MACE-MPA-0 (machine-learned potential) gives CeLaCl6 in P-6 a mean atomic volume of 27.0 Å3/atom.

PBE predicts that ZrHfLaRbO6 in Cm (superlattice period 1 + 1) (remark: doubtful) has an electron effective mass m* of 0.79 mₑ.